DFT results

According to r2SCAN, FePd4ZnGa2 in P4/mmm has a zz component of the Fe electric-field-gradient tensor in its principal axis system of 1.08 ×10²¹ V/m², an EFG asymmetry (Fe) of 0.00, a zz component of the Pd electric-field-gradient tensor in its principal axis system of -1.72 ×10²¹ V/m², an EFG asymmetry (Pd) of 0.40, a modulus of the palladium nuclear quadrupole coupling e²Qq/h of 27.5 MHz and a Pd NQR frequency ν_NQR (highest line) of 8.01 MHz.
According to r2SCAN+rVV10, Ni5SbSe2 in I4/mmm has a zz component of the Sb electric-field-gradient tensor in its principal axis system of -0.74 ×10²¹ V/m², an EFG asymmetry (Sb) of 0.00, a modulus of the antimony nuclear quadrupole coupling e²Qq/h of 9.67 MHz, a Sb NQR frequency ν_NQR (highest line) of 2.90 MHz, a zz component of the Se electric-field-gradient tensor in its principal axis system of -1.02 ×10²¹ V/m² and an EFG asymmetry (Se) of 0.00.
According to r2SCAN+rVV10, BaSn2Sb2 in R-3m has a zz component of the Sb electric-field-gradient tensor in its principal axis system of -8.08 ×10²¹ V/m², an EFG asymmetry (Sb) of 0.00, a modulus of the antimony nuclear quadrupole coupling e²Qq/h of 106 MHz and a Sb NQR frequency ν_NQR (highest line) of 31.8 MHz.
At the r2SCAN level, CaSn3(P2O7)2 in P21/c shows a zz component of the Ca electric-field-gradient tensor in its principal axis system of -4.56 ×10²¹ V/m², an EFG asymmetry (Ca) of 0.56, a modulus of the calcium nuclear quadrupole coupling e²Qq/h of 4.50 MHz and a Ca NQR frequency ν_NQR (highest line) of 0.932 MHz.